DFT results

formula, symmetry, case, functional, remark, hole mass (harmonic mean over directions) [m_e]
BaPbTi2O6, Amm2, on the lattice of BaPbZr2O6, DFT-PBE, -, 1.633
BaAg2SnS4, I222, +0.5% biaxial strain in the (001) plane, WC, -, 0.435
SnCdO₂, P4mm, -, PBE+D3(BJ), doubtful, 0.606
ordered Ga₀.₆Al₀.₄N, Imm2, -, rSCAN, doubtful, 0.535
tantalum pentoxide, Pmm2, -1% biaxial strain in the (001) plane, RPBE, -, 1.888
CdSSe4, Pmn21, -, MS2, -, 0.711
ScPbPI₂, P6̄m2, -, r2SCAN+rVV10, -, 1.061
LaGeNO₂, I2₁2₁2₁, -, SCAN, -, 1.250
cubic double perovskite Cs₂NaBiI₆, -, +0.75% biaxial strain in the (111) plane, DFT-PBE, doubtful, 1.074
Ge₂InSbTe₅, Cm, -, TASK, -, 0.291
Pb3Sn2TiO9, Pm, -, LDA+U, doubtful, 0.815
Ag₂CdMnCl₆, R3, -, DFT-PBE, doubtful, 1.706